Simulation summary

We ran DFT (PBEsol) on K2 Nb1 O6 Ta1 (Pm) and found that its shortest K nearest-neighbour distance is 2.760 angstrom and its d_max from K to its first coordination shell is 2.896 angstrom. When K6Si2O7 (P21/c) is calculated with r2SCAN meta-GGA, the shortest K nearest-neighbour distance is 2.627 angstrom and the d_max from K to its first coordination shell is 2.934 angstrom. We ran DFT (PBE) on Ga1 K3 Se3 (P2₁/c) and found that its shortest K nearest-neighbour distance is 3.279 angstrom and its d_max from K to its first coordination shell is 4.201 angstrom. When K1 Mn1 S2 (C2/c) is calculated with DFT (PBE), the shortest K nearest-neighbour distance is 3.335 angstrom and the d_max from K to its first coordination shell is 3.531 angstrom. When Ag8 K1 Lu1 Sb4 (C2/m) is calculated with DFT (PBE), the shortest K nearest-neighbour distance is 3.327 angstrom and the d_max from K to its first coordination shell is 3.999 angstrom.